Formula; Space group; Method; Average volume per atom [Å3/atom]
Ga₂Al₂N₃P; P3m1, #156; rMS-RPBEl; 13.0